Computed values

compound & space group & case & theory & remark & result \\
\hline
Sr$_3$Mg$_2$Zn$_4$ & C2/m, monoclinic & - & r2SCAN & - & electric field gradient V$_{zz}$ at Mg -0.92 ×10²¹ V/m²; EFG asymmetry (Mg) 0.34; magnitude of e²qQ/h at the Mg site 4.40 MHz; frequency of the uppermost Mg NQR line 1.29 MHz \\
FeRh$_2$Ir$_9$ & P4/mmm, tetragonal & - & r2SCAN & - & largest on-site spin moment (sphere-integrated) 3.19 Bohr magnetons \\
Pb$_5$MgTi$_2$Nb$_2$O$_{15}$ & Cm, monoclinic & - & r2SCAN & - & average volume per atom 13 Å³/atom \\
As$_3$Se$_4$ & C2/m, monoclinic & - & r2SCAN+rVV10 & - & average volume per atom 23 Å³/atom \\
MgIn$_2$Sn$_2$ & P4/mbm, tetragonal & - & r2SCAN & - & average Bader volume of Mg 10.2 Å3; average Bader volume of In 28.8 Å3; average Bader volume of Sn 33.8 Å3 \\
SrSc(PO4)2 & C2/m & - & r2SCAN & - & ΔE$_{hull}$ 105 meV atom⁻¹; cohesive energy (E$_{coh}$) 5.81 eV/atom; volumetric mass density 3.24 g/cm³ \\
LaNpO$_2$Cl$_2$ & P4mm, tetragonal & - & HSE06 & - & calculated smallest direct band-gap energy E$_g$,dir 2.89 eV \\
La$_2$Au$_3$Al & Fmmm, orthorhombic & - & r2SCAN & - & average Bader volume of La 22.0 Å3; average Bader volume of Au 29.1 Å3; average Bader volume of Al 13.4 Å3 \\
leningradite (PbCu$_3$V$_2$O$_8$Cl$_2$) & - & - & r2SCAN & - & m*$_{DOS}$ (electrons) 5.4 m_0; 300 K effective density of conduction-band states N$_C$ 3.2e+20 per cm³; energy offset of the next same-spin conduction band 0.01 eV; effective mass of holes 1.6 m_0; DOS effective mass m*$_{DOS}$ (holes) 2.0 m_0; effective density of states in the valence band at 300 K 6.9e+19 per cm³ \\
Dy$_2$ZnS$_4$ & Pnma, orthorhombic & - & r2SCAN & - & m$_h$* (∥ a) 0.62 m_0; b-axis hole effective mass 1.0 m_0; hole effective mass along the c axis 1.1 m_0 \\
Tb(HSeO$_3$)(SeO$_3$)·2H$_2$O & P2$_1$2$_1$2$_1$, orthorhombic & - & r2SCAN+rVV10 & - & per-atom electron population of the occupied O(2p) states 4.9; occupied O 2p band center relative to the valence band maximum -2.58 eV \\
Cs$_3$NbTeS$_3$ & R3m, rhombohedral & - & HSE06 & - & calculated smallest direct band-gap energy E$_g$,dir 3.09 eV; calculated E$_g$ (with SOC) 2.91 eV; calculated smallest same-k valence-to-conduction gap with SOC 2.91 eV \\
Li$_2$SeO$_4$·H$_2$O & P2$_1$, monoclinic & - & r2SCAN & - & C$_{46}$ -1.9 GPa \\
MgMnPd$_2$ & P4/mmm, tetragonal & - & r2SCAN & - & mean Bader effective charge Q$_B$ of Mg 1.59 e; mean Bader effective charge Q$_B$ of Mn 0.72 e; mean Bader effective charge Q$_B$ of Pd -1.16 e \\
BaCuAl$_6$ & P4/mmm, tetragonal & - & r2SCAN & - & interband ε$_2$ averaged over 800–2500 nm 29 \\
Y$_6$Ru$_5$Rh & Immm, orthorhombic & 99Ru Mössbauer parameters & r2SCAN & - & mean IS (vs. metallic Ru) -0.20 mm/s \\
AgCuF$_3$ & P$\bar{1}$, triclinic & - & r2SCAN & - & largest on-site spin moment (sphere-integrated) 0.74 Bohr magnetons \\
AgMnI$_4$ & I$\bar{4}$, tetragonal & - & r2SCAN+U+rVV10 & - & electric field gradient V$_{zz}$ at I -20.0 ×10²¹ V/m²; EFG asymmetry (I) 0.68; magnitude of e²qQ/h at the I site 332 MHz; frequency of the uppermost I NQR line 92.8 MHz \\
Mg$_2$NH & I4$_1$/amd, tetragonal & - & r2SCAN & - & electric field gradient V$_{zz}$ at Mg -3.49 ×10²¹ V/m²; EFG asymmetry (Mg) 0.65; magnitude of e²qQ/h at the Mg site 16.8 MHz; frequency of the uppermost Mg NQR line 4.71 MHz; electric field gradient V$_{zz}$ at N -0.42 ×10²¹ V/m²; EFG asymmetry (N) 0.00 \\
NiAgIn4 & P4/mmm & - & r2SCAN & metallic, and in good metals electrons carry most of the heat & electronic part of the thermal conductivity at 300 K derived from the electrical resistivity via the W–F law 96 W/(m K); ratio of bulk to shear moduli (K/G) 2.37; longitudinal speed of sound 3.78 km/s; v$_t$ 1.96 km/s; Debye-averaged speed of sound 2.20 km/s; Θ$_D$ 235 K; minimum phonon thermal conductivity 0.55 W/(m K) \\
RbKNpO$_4$ & I4mm, tetragonal & - & r2SCAN & - & m*$_{DOS}$ (electrons) 7.8 m_0; 300 K effective density of conduction-band states N$_C$ 5.5e+20 per cm³; energy offset of the next same-spin conduction band 0.00 eV; DOS effective mass m*$_{DOS}$ (holes) 42 m_0; effective density of states in the valence band at 300 K 6.8e+21 per cm³; valence-band separation E$_{v1}$ − E$_{v2}$ within the VBM spin channel 0.45 eV \\
C$_{18}$H$_{18}$CoN$_4$O$_6$ & P$\bar{1}$, triclinic & - & r2SCAN+rVV10 & - & per-atom electron population of the occupied C(2p) states 2.6; occupied C 2p band center relative to the valence band maximum -5.80 eV; per-atom electron population of the occupied O(2p) states 4.8; occupied O 2p band center relative to the valence band maximum -5.02 eV \\
β-zirconium oxyphosphate & - & - & r2SCAN & - & bulk modulus 161 GPa \\
Y$_5$ZrIr$_6$ & Cmmm, orthorhombic & - & r2SCAN & - & unscreened free-carrier plasma energy ħω_p 4.59 eV; lowest of the three principal unscreened plasma energies 3.49 eV; lowest plasmon frequency 11.17 eV; localised surface plasmon Q factor (−ε$_1$/ε$_2$) for 633 nm light 0.60; α$_s$ (opaque sample) 39 %; luminous transmittance of a 10 nm thick film 43 % \\